Simulation summary

DFT-r2SCAN run on CdAlGaSe3Te (P1), +3% biaxial strain in the (100) plane finished: longest Ga bond length in the first coordination shell = 2.627 Å, out-of-plane strain normal to (100) = -2.308 %
DFT-r2SCAN run on Li3Sc3Ag3Al2Ga (Imm2), +1% biaxial strain in the (001) plane finished: longest Ga bond length in the first coordination shell = 2.825 Å, out-of-plane strain normal to (001) = -1.039 %
DFT-r2SCAN run on Ga2SeTe2 (Cc), -0.5% biaxial strain in the (010) plane finished: longest Ga bond length in the first coordination shell = 2.688 Å, out-of-plane strain normal to (010) = 0.242 %
DFT-HSE06 run on InAl3Ga3P4Sb3 (Cm), -3% biaxial strain in the (001) plane finished: longest Ga bond length in the first coordination shell = 2.601 Å, out-of-plane strain normal to (001) = 2.316 %